Simulation summary

1. InGaZnO4 (amorphous), O atom (of a hydroxyl; neighbours Ga at 1.86 Å (which has 5 O), In at 2.17 Å (6 O); H at 1.035 Å; 1.03 Å from the defect) at interstitial H (charge +1; as a hydroxyl; nearest metals Ga at 2.3 Å, Zn at 2.6 Å, In at 2.8 Å, In at 2.9 Å and In at 3.0 Å), 1 eV broadening, energy scale calibrated to ZnO's measured peak: LAK with a full core hole on r²SCAN geometries (remark: such values missed their lab check; a learned potential made the glass; includes a lasting rearrangement of the glass) photon energy at which the O K-edge absorption cross section first reaches 0.25 Mb 533.31 eV, O K-edge XAS centroid (528–548 eV) 539.67 eV, 1st peak energy in O K-XANES (of 2 peaks) 536.1 eV, E_peak (O K-edge XAS, 2nd of 2 peaks) 540.1 eV